DFT results

HfSSe, nanosheet | MS2 | electron affinity: 5.1 eV
GeBiSbSe4, nanosheet | DFT-PBE | electron affinity: 4.8 eV
GeCrTe3, sheet, +3.2% biaxial strain in its plane | DFT-PBEsol | electron affinity: 4.7 eV
Bi2Sb2SeTe5, nanosheet, +1.5% uniaxial strain along the shortest lattice vector | RPBE | electron affinity: 4.4 eV
ordered AlSe0.5S0.5, nanosheet | DFT (LDA) | electron affinity: 4.1 eV
antimony tritelluride (Sb2Te3), nanosheet | LAK | electron affinity: 4.3 eV
Sn2PNCl2, sheet | HSE06@PBE (remark: doubtful) | electron affinity: 4.8 eV
TiSn2Se6, nanosheet, +3% uniaxial strain along the shortest lattice vector, other dimensions fixed | LAK | electron affinity: 5.6 eV
Al4TeSe2S, nanosheet, in-plane strain: +3%, biaxial | PBE+D3(BJ) (remark: doubtful) | electron affinity: 4.0 eV
vanadyl molybdate (VMoO5), nanosheet, uniaxial strain ε_yy = -2%, y in-plane and ⊥ shortest lattice vector | DFT-r2SCAN | electron affinity: 5.5 eV
MgSn2O3, nanosheet, +4% uniaxial strain along the shortest lattice vector | HSE06@PBE | electron affinity: 2.3 eV
Li3Ga2FeS6, sheet | DFT-PBE (remark: not the ground state) | electron affinity: 6.0 eV
PbIn2Te4, sheet | DFT-r2SCAN | electron affinity: 5.3 eV
gallium(II) selenide (GaSe), nanosheet, in-plane strain: +2%, biaxial | DFT-r2SCAN | electron affinity: 4.0 eV
AuAlSe2, nanosheet | rSCAN (remark: doubtful) | electron affinity: 4.7 eV
tin(IV) sulfide (SnS2), nanosheet | DFT-PBE | electron affinity: 5.3 eV
SnPtSe2S2, nanosheet, in-plane strain: +1.5%, biaxial | HSE06@PBE | electron affinity: 4.5 eV
Bi5SbSeTe8, nanosheet, in-plane strain: -2%, biaxial | HSE06@PBE | electron affinity: 4.0 eV
SnZr2S6, nanosheet | DFT-PBEsol | electron affinity: 5.9 eV
ordered Sn0.5Ge0.5O2, nanosheet | DFT-PBE | electron affinity: 5.4 eV
BiSbGa2Te6, nanosheet, in-plane strain: +6%, biaxial | DFT-PBE (remark: doubtful) | electron affinity: 4.9 eV
BiSb3S6, nanosheet, uniaxial strain ε_yy = +2%, y in-plane and ⊥ shortest lattice vector | PBE0@PBE (remark: doubtful) | electron affinity: 3.3 eV
antimony(III) selenide (Sb2Se3), nanosheet | revPBE+D3(BJ) | electron affinity: 4.2 eV
Sb2STe2, nanosheet, in-plane strain: -0.75%, biaxial | DFT (LDA) (remark: doubtful) | electron affinity: 4.1 eV
Bi3In2GaSe6Te3, nanosheet | DFT-PBE (remark: doubtful) | electron affinity: 4.1 eV
HSnPO3, nanosheet, uniaxial strain ε_yy = +1.5%, y in-plane and ⊥ shortest lattice vector | DFT-PBEsol | electron affinity: 2.0 eV
Bi2InSb3Te9, nanosheet | PBE+D3(BJ) (remark: doubtful) | electron affinity: 4.5 eV
SnO, sheet | SCAN | electron affinity: 3.2 eV
platinum diselenide (PtSe2), nanosheet | DFT-PBE | electron affinity: 4.3 eV
MoSe2, sheet, on the lattice of MoS2 | DFT-PBE | electron affinity: 3.8 eV
SnPtS4, nanosheet | DFT-HSE06 | electron affinity: 4.6 eV
WMoSe3Te, sheet | DFT-HSE06 (remark: doubtful) | electron affinity: 3.8 eV